First-principles data

We ran DD-r2SCAN on a substitutional Pt impurity at the Hf site in HfZrO₄ (space group Pc) (spin magnetic moments of 0 and 1 μB in charge states 0 and -1, respectively) (remark: from an extrapolated curve; such barriers missed their lab check, and real ones can be far lower) and found that its ΔEb for electron capture, q = 0 (classical, from potential energy curves along the configuration coordinate) is 0.32 eV. We ran DD-r2SCAN on the Zn vacancy in InGaZnO₄ (space group P2/m) (cation-ordered structure, total magnetic moment 1 μB for q = +1 and 0 μB for q = 0) (remark: one charge is never the lowest (negative U); such barriers missed their lab check, and real ones can be far lower) and found that its ΔEb for electron capture, q = +1 (classical, from potential energy curves along the configuration coordinate) is 0.05 eV, its Marcus activation energy for electron capture by the defect in charge state +1 is 0.07 eV and its Marcus-theory energy barrier to hole capture, initial charge 0 is 0.02 eV. We ran r2SCAN on Cr on Ga's site in wurtzite GaN (space group P63mc) (net spin 2 μB at charge +1 and 3 μB at charge 0) (remark: such barriers missed their lab check, and real ones can be far lower) and found that its ΔEb for electron capture, q = +1 (classical, from potential energy curves along the configuration coordinate) is 0.00 eV, its Marcus activation energy for electron capture by the defect in charge state +1 is 0.00 eV, its hole capture barrier Eb (classical, CCD, initial charge state q = 0) is 0.58 eV and its Marcus-theory energy barrier to hole capture, initial charge 0 is 0.52 eV. When Ir on Si's site in beta-Si3N4 (space group P63/m) (net spin 0 μB at charge +1 and 1 μB at charge 0) is calculated with HISS (remark: such barriers missed their lab check, and real ones can be far lower), the hole capture barrier Eb (classical, CCD, initial charge state q = 0) is 0.45 eV and the Marcus-theory energy barrier to hole capture, initial charge 0 is 0.37 eV. We ran HISS on Be on Hf's site in monoclinic HfO2 (space group P21/c) (net spin 0 μB at charge 0 and 1 μB at charge -1, in a metastable form at charge 0) (remark: it has rearranged away from the named sites; the same atoms are lower as another defect; a lower electronic state was found; one charge is never the lowest (negative U); the host also self-traps holes; such barriers missed their lab check, and real ones can be far lower) and found that its hole capture barrier Eb (classical, CCD, initial charge state q = -1) is 0.41 eV. When a substitutional Ir impurity at the Ga site in CuAu-I ordered InGaAs₂ (space group P4̄m2) (spin magnetic moments of 0 and 1 μB in charge states +2 and +1, respectively) is calculated with HISS (remark: from an extrapolated curve; such barriers missed their lab check, and real ones can be far lower), the ΔEb for electron capture, q = +2 (classical, from potential energy curves along the configuration coordinate) is 0.67 eV. When H in an interstitial position paired with the O vacancy in c-In₂O₃ (spin state with total moment 1 μB for defect charge +2 and 0 μB for defect charge +1, metastable form of the defect at charge +1) is calculated with DD-r2SCAN (remark: one charge is never the lowest (negative U); the pair isn't bound at some charges; the host also self-traps holes; such barriers missed their lab check, and real ones can be far lower), the hole capture barrier Eb (classical, CCD, initial charge state q = +1) is 1.43 eV. We ran DD-r2SCAN on a substitutional Fe impurity in Si (spin magnetic moments of 3 and 4 μB in charge states +1 and 0, respectively) (remark: the spin is unsure; from an extrapolated curve; such barriers missed their lab check, and real ones can be far lower) and found that its hole capture barrier Eb (classical, CCD, initial charge state q = 0) is 0.03 eV. We ran HISS on a substitutional As impurity at the O site in beta-Ga₂O₃ (space group C2/m) (O sublattice position coordinated by 3 Ga atoms, mean separation 1.87 Å, total spin magnetization 0 μB (charge state +1), 1 μB (charge state 0), metastable state of the 0 defect) (remark: one charge is never the lowest (negative U); from an extrapolated curve; such barriers missed their lab check, and real ones can be far lower) and found that its ΔEb for electron capture, q = +1 (classical, from potential energy curves along the configuration coordinate) is 0.15 eV and its Marcus activation energy for electron capture by the defect in charge state +1 is 0.11 eV. We ran HSE06 on a substitutional Au impurity at the Si site in low quartz (SiO₂) (spin state with total moment 1 μB for defect charge -2 and 0 μB for defect charge -3, metastable form of the defect at charge -2) (remark: an unsure charge correction; one vibration describes it poorly; such barriers missed their lab check, and real ones can be far lower) and found that its ΔEb for electron capture, q = -2 (classical, from potential energy curves along the configuration coordinate) is 0.02 eV and its Marcus activation energy for electron capture by the defect in charge state -2 is 0.01 eV. We ran HSE06 on a substitutional Ca impurity at the Al site in α-Al₂O₃ (spin magnetic moments of 1 and 0 μB in charge states 0 and -1, respectively) (remark: from an extrapolated curve; such barriers missed their lab check, and real ones can be far lower) and found that its hole capture barrier Eb (classical, CCD, initial charge state q = -1) is 0.00 eV and its Marcus-theory energy barrier to hole capture, initial charge -1 is 0.03 eV. We ran DD-r2SCAN on a substitutional Pt impurity at the Si site in 4H-SiC (space group P6₃mc) (at a hexagonal (h) Si lattice site, total spin moment 3 μB in the -1 charge state and 2 μB in the -2 charge state) (remark: such barriers missed their lab check, and real ones can be far lower) and found that its ΔEb for electron capture, q = -1 (classical, from potential energy curves along the configuration coordinate) is 0.16 eV and its Marcus activation energy for electron capture by the defect in charge state -1 is 0.15 eV.